Simulation summary

At the PBEsol on rescaled r2SCAN geometries level, the V_Si–H complex in TaSi2 (space group #180) (remark: not checked against measurements) shows a log₁₀ cv for 50% H trapping at 100 °C (cv in vacancies per host atom) of -14.1, a log₁₀ cv for 50% H trapping at 400 °C (cv in vacancies per host atom) of -8.1 and a log₁₀ cv for 50% H trapping at 800 °C (cv in vacancies per host atom) of -5.4. At the DD-RSH-CAM level, a cadmium atom occupying an antimony lattice site in rhombohedral Sb2Te3 (space group #166) shows a distance between Cd and its nearest neighbor Te in the -1 charge state of 2.96 Å and an off-center displacement of Cd (charge state -1) of 0.11 Å. According to DD-r2SCAN, a ruthenium atom occupying an indium lattice site in bixbyite In2O3 (space group #206) (In site, CN = 6 (O), d_avg = 2.18 Å, M = 3 μB (q = +2), 2 μB (q = +1)) (remark: such values missed their lab check) has a Franck–Condon energy EFC in final charge state +2, from the ground-state geometry of initial charge state +1 of 0.76 eV, a dimensionless Huang–Rhys coupling constant S for the defect relaxing in charge state +2 from its charge +1 geometry of 15, an effective mode energy in charge state +2, one-dimensional +2/+1 configuration coordinate of 46 meV, a Franck–Condon energy EFC in final charge state +1, from the ground-state geometry of initial charge state +2 of 0.76 eV, a dimensionless Huang–Rhys coupling constant S for the defect relaxing in charge state +1 from its charge +2 geometry of 15 and an effective mode energy in charge state +1, one-dimensional +2/+1 configuration coordinate of 45 meV. At the RPBE//rev-vdW-DF2 level, the reaction HfI4(g) + 2 SiH2I2(g) → HfSi2(s) + 2 H2(g) + 8 I(g) (remark: this method missed its lab check, putting depositions too far uphill) shows a reaction energy (electronic) of 14.10 eV, a reaction free energy at 200 °C with each gas at 1 bar of 10.86 eV, a reaction free energy at 300 °C with each gas at 1 bar of 10.18 eV and a reaction free energy at 400 °C with each gas at 1 bar of 9.51 eV. According to r²SCAN, an O atom (bonded to 2 In and 1 Ga; to 2 In and 2 Ga without the defect; 3.10 Å from the defect) at interstitial H (charge +1; as a hydroxyl; nearest metals Ga at 2.2 Å, Ga at 2.4 Å, Ga at 2.5 Å, In at 2.9 Å and Ga at 3.3 Å) in amorphous In-Ga oxide (In:Ga = 1:2) (remark: such values missed their lab check; a learned potential made the glass) has a ¹⁷O quadrupole coupling constant (C_Q) of 4.41 MHz and a quadrupolar asymmetry parameter ηQ of 0.54. At the ωB97M-V/SMD//B3LYP-D4 level, the first intermediate in the aqueous cleavage of the Si-H bond of Si(SiH3)(OH)2-H (a cluster model of silicon) by NH2O⁻ (3 further explicit waters, etchant at 1 mol/L, associative path; at this point: adduct) shows a WBI of the Si–H bond to the leaving group of 0.83, an IAO atomic charge at the Si centre of 1.24 e and an IAO charge q(H) of the leaving atom of -0.25 e. At the r2SCAN on HSE06 geometries level, a complex of a tantalum atom occupying a hafnium lattice site and a lanthanum atom occupying a hafnium lattice site in HfZrO4 (space group #7) (polar orthorhombic phase, Hf and Zr in alternate (001) planes, charge +1, spin 1/2, about C1 symmetry, nucleus: Zr with 7 O at 2.01 to 2.33 Å, 2.1 Å from the atom with the most spin) (remark: a lower, rearranged state exists) shows a ⁹¹Zr quadrupole coupling constant CQ of -19.2 MHz and an atomic spin population (Voronoi partitioning) of -0.011 electrons. At the r²SCAN level, LiF (space group #225) (tensile loading in the [110] direction, uniaxial stress state) (remark: past the first instability in r2SCAN) shows a true stress at 30% tensile strain of 14.8 GPa, a true stress at 32.5% tensile strain of 14.6 GPa and a true stress at 35% tensile strain of 14.4 GPa. According to ωB97M-V//ωB97X-D3(BJ), gaseous MoCl5(NiPr2) (name: pentachloro(diisopropylamido)molybdenum) (remark: spin-contaminated) has a Mo 4d character of the orbital vacated on vertical ionization of 61 %, a Cl 3p character of the orbital vacated on vertical ionization of 36 % and a r.m.s. radius of the orbital that loses an electron on vertical ionisation of 1.8 Å. At the r2SCAN + one-dimensional multiphonon theory with HSE06 coupling level, a palladium atom occupying a zirconium lattice site in m-ZrO2 (N↑ − N↓ equivalent to 2 μB at q = +2 and 1 μB at q = +1, higher-lying local minimum at q = +1) (remark: the same atoms are lower as another defect; one charge would lose its carrier to a band; the host also self-traps holes; from an extrapolated curve; such values missed their lab check badly, and real capture can be far faster) shows a hole capture cross section by direct multiphonon emission at room temperature for the defect in charge state +1 of 5.9e-22 cm². At the harmonic transition-state theory on optB88-vdW//rev-vdW-DF2 level, CH2NH(ads) → CH2N(ads) + H(ads) on RuAl(110) with mixed Al/Ru termination (remark: the same calculation in rev-vdW-DF2 missed its lab check on barriers) shows a log10 of the forward rate constant in s⁻¹ at 200 °C of 7.8, a log10 of the forward rate constant in s⁻¹ at 300 °C of 8.8, a log10 of the forward rate constant in s⁻¹ at 400 °C of 9.5, a log10 kb (s⁻¹ per site, unit coverages) at 300 °C of 2.5 and a log10 of the reactive sticking coefficient at 300 °C of 0.0. According to r2SCAN-D4/SMD//B3LYP-D4, the cleavage of the Ge–Si bond by aqueous HF2⁻ in the GeH2(SiH3)-SiH3 cluster model of SiGe (extra explicit H2O: 6, etchant: 1 mol/L, pathway: direct, no adduct) (remark: this method missed its lab check; the change with temperature is unreliable; ωB97M-V's barriers for Ge and SiGe are far above those from measured etch rates) has a log10 of the reaction rate per bond in 1/s from the Eyring equation at 80 °C with 1 M etchant of -12.3. At the RPBE ΔSCF on r2SCAN+rVV10 geometries level, a C atom (bonded to 2 H, N and C; one of 2 alike) of intact adsorbed SiH3(NEt2) on clean (010)-oriented NiSi surface (Pnma convention, b shorter than a and c) (surface coverage 0.89 nm⁻²) (remark: not checked against measurements; the thin slab distorts; the surface is metastable, as it has a lower form) shows a core-level C 1s binding-energy shift (relative to C bonded to 2 H, N and C in gaseous SiH3(NEt2), after adding the adsorbate-free surface's work function) of -0.86 eV. According to LAK on r2SCAN geometries, an In atom (bonded to 6 O; 3.89 Å from the defect) at an O vacancy holding one H (charge +1; as H on metal; the missing O was bonded to 1 In and 2 Zn; nearest metals Zn at 1.9 Å, Zn at 2.0 Å, In at 2.1 Å, In at 3.3 Å and Ga at 3.4 Å) in In-Ga-Zn oxide (amorphous, 3:1:2 metal atomic ratio) (remark: such values missed their lab check, which had only other elements; a learned potential made the glass) has a quadrupole coupling constant C_Q of ¹¹⁵In of -106 MHz. At the ωB97X-D3(BJ) level, the product complex of the gas-phase silylation Zn(C2H5)2 + Si2Cl6 → Zn(SiCl3)(C2H5) + SiCl3CH2CH3 (singlet) shows a relative entropy at 298 K and 1 bar (vs. separated reactants) of -170.6 J/(mol K) and a Hirshfeld group charge Q of the atoms originating from the first reactant of 0.10 e. According to LDA on r2SCAN+rVV10 geometries, an unsupported (110) slab of rutile TiO2 (space group P42/mnm) containing 6 cation layers (2×1 supercell, non-passivated, 2 Sc_Ti and 1 V_O in each 38 Å² cell, dopants placed in the interior (middle) layers) (remark: not checked against measurements) has a solution energy (taking up bixbyite Sc2O3 and giving off rutile TiO2) of 1.129 eV per Sc and an abs. change in face-to-face E_vac offset (doped vs. undoped) of 0.11 eV. According to r²SCAN, a Ga atom (bonded to 4 O; 3.72 Å from the defect) at interstitial H (charge +1; as a hydroxyl; nearest metals Zn at 2.4 Å, In at 2.5 Å, Zn at 2.5 Å, Ga at 2.6 Å and Zn at 2.7 Å) in amorphous In-Ga-Zn oxide (In:Ga:Zn = 3:2:1) (remark: such values missed their lab check; a learned potential made the glass) has a NQCC C_Q for Ga-71 of -18.9 MHz and a quadrupolar asymmetry parameter ηQ of 0.36. According to RPBE ΔSCF on r2SCAN+rVV10 geometries, a surface Ir atom (bonded to 9 Ir, and to Cl and Ti of the adsorbate; 0.1 Å above the adsorbate-free surface's top heavy atom; one of 2 alike) beside the adsorbed product of the step TiCl4 → TiCl3* + Cl* on Ir(111) (clean surface) (surface coverage 0.98 nm⁻²) (remark: its lab check passed, but had no case like this; the product may have lower forms) has a BE(Ir 4f7/2) relative to the Fermi edge with single-line experimental calibration of 60.46 eV and an Ir 4f7/2 relative binding energy (substrate line set to zero) of -0.35 eV. At the optB88-vdW//rev-vdW-DF2 level, the loss of one H atom from adsorbed HCOOH to the Ru(0001) surface, leaving COOH* and H*, at a CO precoverage of 5.9 per nm² (in-plane cell area 1.02 nm²) (remark: the same calculation in rev-vdW-DF2 missed its lab check on clean surfaces' barriers; the barrier may be too high, as the path starts above the reactants' lowest state) shows an activation energy from the adsorbed reactant of 0.52 eV, an Ea of the reverse step, with the products adsorbed apart as the reference of 1.06 eV and a change in transition-state energy from the clean surface, with both energies relative to the gas of 0.11 eV. According to PBEsol on r2SCAN geometries, Mn migration by the vacancy mechanism in TaN (space group P-62m) (on Ta's site, paired with a vacancy of Ta) (remark: not checked against measurements; activation energies built on it missed their lab check) has an in-plane migration barrier, (001) plane of 4.36 eV, an Em (3D), upper bound of 4.61 eV and a highest transition-state energy among the impurity hops, referenced to the ground-state impurity–vacancy complex of 1.47 eV. At the r²SCAN level, an O atom (bonded to 2 In and 2 Zn; 2.78 Å from the defect) at interstitial H (charge -1; as H on metal; nearest metals Zn at 1.6 Å, In at 1.9 Å, Zn at 2.2 Å, In at 3.2 Å and In at 3.2 Å) in amorphous In-Zn-O with In:Zn = 1:1 (remark: not checked against measurements; a learned potential made the glass; usually not the lowest form at this charge; without the cell's charged background, about 0.2 eV higher per unit of positive charge; with the core hole its sign may differ) shows an initial-state ΔBE(O 1s) vs. the O mean in the defect-free film of 0.25 eV and a change in the atom's initial-state O 1s binding energy on introducing the defect of -0.23 eV. According to DD-r2SCAN + one-dimensional multiphonon theory with HSE06 coupling, a rhodium atom occupying a magnesium lattice site in MgO (space group #225) (spin-polarized, total moment 1 μB at charge state +2 and 0 μB at charge state +1) (remark: the carrier changes its orbital on the way; from an extrapolated curve; other routes probably dominate; such values missed their lab check badly, and real capture can be far faster) has a hole capture cross section by direct multiphonon emission at room temperature for the defect in charge state +1 of 2.8e-22 cm². At the r2SCAN with a full core hole level, an O atom (neighbours Ga at 1.84 Å (which has 4 O), Ga at 1.85 Å (4 O), Ga at 2.01 Å (5 O)) in amorphous Ga-Zn-O with Ga:Zn = 1:1 (sample 4, generated by quenching, no defect introduced, smeared by 1 eV, energy axis anchored to the peak position measured for ZnO) (remark: not checked against measurements; a learned potential made the glass) shows a σ_peak (O K-edge absorption, 1st of 2 peaks) of 1.42 Mb and a peak absorption cross section at the oxygen K edge (2nd peak out of 2) of 0.86 Mb. At the LAK on r2SCAN geometries level, an O atom (bonded to 4 In; 2.73 Å from the defect) at interstitial H (charge -1; as H on metal; nearest metals In at 1.9 Å, In at 1.9 Å, In at 3.1 Å, In at 3.3 Å and Zn at 3.4 Å) in amorphous In-Zn oxide (In:Zn = 5:1) (remark: such values missed their lab check; a learned potential made the glass; usually not the lowest form at this charge) shows a ¹⁷O quadrupole coupling constant (C_Q) of 1.78 MHz. At the HSE level, extra In atom at an interstitial site near the amorphous Al2O3/amorphous InGa3Zn2O8 interface (5.7 Å into the amorphous InGa3Zn2O8 from interface 2, bonded to 6 O at charge +3, bonded to 1 In + 3 O at charge +1) (remark: one site in one model; a metastable level; the glass itself may hold the carrier; this method missed its lab check; includes rebonding) shows an ε_vert(+1→+2) − E_VBM(a-InGa3Zn2O8) of 1.35 eV, an E_rel (q: +1 → +2, after the vertical transition) of 1.11 eV and a configuration-coordinate difference ΔQ between the +2 and +1 charge states of 8.8 amu^½ Å. According to HISS + one-dimensional multiphonon theory with HSE06 coupling, a vacancy of In next to interstitial H in InGaZnO4 (space group P2/m) (with its cations ordered, on the In site with 6 O neighbours at a mean 2.19 Å, net spin 1 μB at charge -1 and 0 μB at charge -2) (remark: from an extrapolated curve; near or past the s-wave limit, so it only shows fast capture; such values missed their lab check badly, and real capture can be far faster) has a hole capture cross section by direct multiphonon emission at room temperature for the defect in charge state -2 of 4.5e-14 cm². At the GGA-PBEsol level, random substitution of aluminum by tantalum in Al (space group #225) (concentration of 2.9 per 100 host sites) shows a density of 3.23 g/cm3 and a volume change relative to the perfect crystal with the same number of lattice sites (uncertainty at least 0.5 percentage points) of -0.2 %. According to LAK on r2SCAN geometries, an O atom (bonded to 2 Ga and 2 Zn; 3.02 Å from the defect) at an O vacancy (charge +2; the missing O was bonded to 2 Ga and 1 Zn; nearest metals Ga at 2.0 Å, Ga at 2.3 Å, Zn at 2.5 Å, Ga at 3.1 Å and Ga at 3.4 Å) in amorphous Ga-Zn-O with Ga:Zn = 2:1 (remark: such values missed their lab check; a learned potential made the glass; includes a lasting rearrangement of the glass) has a ¹⁷O quadrupole coupling constant (C_Q) of -3.77 MHz. At the r2SCAN+rVV10 level, a cluster of 6 Rh atoms on the bare monoclinic WO3(001) surface (most stable of the structures adsorbed flat) (remark: may include a change of the surface itself; the flat form isn't level) shows a smallest Rh-Rh separation within the cluster of 2.40 Å, a distance to the nearest surface O atom of 1.91 Å, an overall charge state of the cluster from Bader charge analysis of 1.75 e, a Σm_Hirshfeld over the cluster atoms (spin only) of 1.8 μB and an E_adh (vs. isolated cluster at its as-adsorbed geometry, positive if bound) of 6.68 eV. According to LAK on r2SCAN geometries, an O atom (bonded to 2 In and 1 Zn; 3.56 Å from the defect) at an O vacancy (charge 0; the missing O was bonded to 3 In; nearest metals In at 2.1 Å, In at 2.2 Å, In at 2.8 Å, In at 3.6 Å and In at 3.6 Å) in In-Ga-Zn oxide (amorphous, 10:1:1 metal atomic ratio) (remark: such values missed their lab check; a learned potential made the glass; it may ionize in a larger cell; includes a lasting rearrangement of the glass) has a ¹⁷O quadrupole coupling constant (C_Q) of 4.29 MHz. At the r2SCAN+rVV10 level, strontium-doped Hf0.25Zr0.75O2 in the polar Pca2_1 phase, Sr on 3.12% of cation sites with compensating V_O on 1.56% of O sites (σ = 0, one Zr24Hf7SrO63 SQS supercell, coherent polarization reversal with polar/spacer layer exchange) shows an average relative displacement of anions and cations on polarization reversal of 0.536 Å and an average dynamical charge per anion along the switching path of -1.96 e. At the r²SCAN level, β-Ga2O3 (C2/m) with 8.33% V occupancy of the Ga sublattice (N_V = 3.2×10²¹ cm⁻³) (charge-neutral periodic doping, site bonded to 6 oxygen atoms, cell fixed to the undoped r2SCAN lattice, no spin-orbit interaction) (remark: not checked against measurements; other states lie between the host-like edges) shows a theoretical energy gap change due to doping, between the band edges of host character of 0.258 eV.